crystal, system, functional, remark, areal density of contacts from the film's O to the electrode's Hf [per nm²], shortest length of contacts from the film's O to the electrode's Hf [Å], mean length of contacts from the film's O to the electrode's Hf [Å], areal density of contacts from the film's Zr to the electrode's Hf [per nm²], shortest length of contacts from the film's Zr to the electrode's Hf [Å], mean length of contacts from the film's Zr to the electrode's Hf [Å]
ferroelectric Pca2_1 ZrO2(001) film sandwiched between Hf-terminated HfN(111) electrodes under short-circuit conditions, "8 cation planes thick, rock-salt HfN strained to fit the film, abrupt single-domain model, polarization counted from cubic fluorite, at the interface that the polarization points away from", r2SCAN+rVV10, not checked against measurements; the film reconstructed here, 22.5, 2.17, 2.24, 27.5, 3.08, 3.57